| compound | space group | system | method | remark | result |
|---|---|---|---|---|---|
| 2H-NbS2 | - | Mg incorporated on the Nb sublattice, 1 in 8 | GFN1-xTB (tight binding) | doubtful: it relaxed to a cell whose proportions differ from the given one's by over 8% | density of states within about 0.4 eV of the Fermi energy 0.924 states/eV per atom |
| Li2BF5 | I4_1/amd | - | r²SCAN | - | calculated max. energy gap near EF 8.641 eV; calculated energy of the lowest unoccupied state relative to the highest occupied state 8.641 eV |
| NiS6F2 | C2/m | ultrathin sheet, 1 layer | rVV10 | not the ground state | ionisation energy 5.68 eV |
| AgInTe2 | Pna21 | Pb substituting for In, 1 in 8 | GGA-PBEsol | doubtful: the moment doesn't fit the electron count, so bands are partly filled on this k-mesh | total magnetic moment per cell 0.623 μB; largest single-site spin moment (m_max) 0.070 μB |
| ordered In0.2Al0.8Sb | I-4 | - | GGA-PBEsol | - | mh* (harmonic average over directions) 0.149 m0; isotropic shear modulus μ (Hill approximation) 27.23 GPa; Hill-averaged Young's modulus 69.46 GPa; elastic stiffness coefficient c11 82.33 GPa; elastic stiffness coefficient c12 33.14 GPa |
| powellite (CaMoO4) | - | Fe incorporated on the Ca sublattice, 1 in 4 | BLYP | - | total magnetic moment per cell 4 μB; largest single-site spin moment (m_max) 3.514 μB |
| SrCaAuAsO6 | Cm | - | MACE-MPA-0 (machine-learned potential) | - | S-wave velocity of the polycrystalline material 2.001 km s⁻¹; elastic Debye temperature θD 283.3 K |
| Ca2PtAu (010) | Amm2 | 5.8 Å film | r2SCAN+D3(BJ)-ATM | - | density of states within about 0.2 eV of the Fermi energy 0.373 states/eV per atom |